{"compound": "Pt₃Co", "space_group": "Pmmm", "method": "DFT (r2SCAN)", "EFG asymmetry parameter η at the Co site": 0.06}
{"compound": "Au₂Pd₂Sc₃", "space_group": "C2/m", "method": "DFT (r2SCAN)", "EFG asymmetry parameter η at the Pd site": 0.09, "EFG V_zz (Au) [×10²¹ V/m²]": -9.67, "EFG asymmetry parameter η at the Au site": 0.70}
{"compound": "IrY₂Ge₂", "space_group": "P4/mbm", "method": "DFT (r2SCAN)", "EFG asymmetry parameter η at the Y site": 0.83, "EFG V_zz (Ir) [×10²¹ V/m²]": -1.52, "EFG asymmetry parameter η at the Ir site": 0.00, "Ir NQCC (absolute value) [MHz]": 30.0, "highest ν_NQR(Ir) [MHz]": 15.0}
{"compound": "Zn₂Ca₅", "space_group": "C2/c", "method": "DFT (r2SCAN)", "EFG asymmetry parameter η at the Zn site": 0.78}
{"compound": "IrRh₃La₂As₄", "space_group": "P4̄m2", "method": "DFT (r2SCAN)", "EFG asymmetry parameter η at the La site": 0.05, "EFG V_zz (Ir) [×10²¹ V/m²]": -15.9, "EFG asymmetry parameter η at the Ir site": 0.00}
{"compound": "AuMnNa₂Br₆", "space_group": "P1", "method": "r2SCAN+U+rVV10", "EFG asymmetry parameter η at the Mn site": 0.21, "EFG V_zz (Au) [×10²¹ V/m²]": -29.9, "EFG asymmetry parameter η at the Au site": 0.26}
{"compound": "BiZn₂La₅", "space_group": "I4/mcm", "method": "DFT (r2SCAN)", "EFG asymmetry parameter η at the Zn site": 0.60}
{"compound": "PtCoFeTa", "space_group": "Pmmm", "method": "DFT (r2SCAN)", "EFG asymmetry parameter η at the Co site": 0.56, "EFG V_zz (Pt) [×10²¹ V/m²]": -1.82, "EFG asymmetry parameter η at the Pt site": 0.05}
{"compound": "InAu₃La", "space_group": "Cmcm", "method": "DFT (r2SCAN)", "EFG asymmetry parameter η at the La site": 0.30}
{"compound": "PtRh₂Fe", "space_group": "Pmm2", "method": "DFT (r2SCAN)", "EFG asymmetry parameter η at the Fe site": 0.66, "EFG V_zz (Pt) [×10²¹ V/m²]": 1.32, "EFG asymmetry parameter η at the Pt site": 0.83}
{"compound": "HgBa₂F₈", "space_group": "Immm", "method": "DFT (r2SCAN)", "EFG asymmetry parameter η at the Ba site": 0.26, "EFG V_zz (Hg) [×10²¹ V/m²]": 10.7, "EFG asymmetry parameter η at the Hg site": 0.20}
{"compound": "YPd4AuAl2", "space_group": "I4/mmm", "method": "DFT (r2SCAN)", "EFG asymmetry parameter η at the Pd site": 0.17}
{"compound": "Al₂Au₈Nb", "space_group": "C2/m", "method": "DFT (r2SCAN)", "EFG asymmetry parameter η at the Nb site": 0.23}
{"compound": "IrRhNiFe", "space_group": "Pmm2", "method": "DFT (r2SCAN)", "EFG asymmetry parameter η at the Rh site": 0.11, "EFG V_zz (Ir) [×10²¹ V/m²]": 9.95, "EFG asymmetry parameter η at the Ir site": 0.38, "Ir NQCC (absolute value) [MHz]": 196, "highest ν_NQR(Ir) [MHz]": 101}
{"compound": "RbIn2UBr8", "space_group": "P2/m", "method": "r2SCAN+rVV10", "EFG asymmetry parameter η at the Rb site": 0.33}
{"compound": "Zn₂YCeAs₂O₂", "space_group": "P4mm", "method": "DFT (r2SCAN)", "EFG asymmetry parameter η at the O site": 0.07}
{"compound": "AuRhFe", "space_group": "Cmcm", "method": "DFT (r2SCAN)", "EFG asymmetry parameter η at the Fe site": 0.73, "EFG V_zz (Rh) [×10²¹ V/m²]": 0.66, "EFG asymmetry parameter η at the Rh site": 0.97, "EFG V_zz (Au) [×10²¹ V/m²]": 5.90, "EFG asymmetry parameter η at the Au site": 0.69}
{"compound": "Ti2Au6In", "space_group": "C2/m", "method": "DFT (r2SCAN)", "EFG asymmetry parameter η at the In site": 0.03}
{"compound": "La3Ir2PdSn3", "space_group": "P-62m", "method": "DFT (r2SCAN)", "EFG asymmetry parameter η at the La site": 0.18, "EFG V_zz (Ir) [×10²¹ V/m²]": 42.0, "EFG asymmetry parameter η at the Ir site": 0.00}
{"compound": "Ir₆RhMn₂", "space_group": "C2/m", "method": "DFT (r2SCAN)", "EFG asymmetry parameter η at the Rh site": 0.74}
{"compound": "Cu2HgMnSe4", "space_group": "I-42m", "method": "DFT (r2SCAN)", "EFG asymmetry parameter η at the Se site": 0.01}
{"compound": "La3IrIn3Si2", "space_group": "P-62m", "method": "DFT (r2SCAN)", "EFG asymmetry parameter η at the La site": 0.77, "EFG V_zz (Ir) [×10²¹ V/m²]": 8.26, "EFG asymmetry parameter η at the Ir site": 0.00}
{"compound": "Mg₃YLa₁₂", "space_group": "P4/mmm", "method": "DFT (r2SCAN)", "EFG asymmetry parameter η at the Y site": 0.00}
{"compound": "HgLiNaSe₂", "space_group": "C2/m", "method": "r2SCAN+rVV10", "EFG asymmetry parameter η at the Li site": 0.15}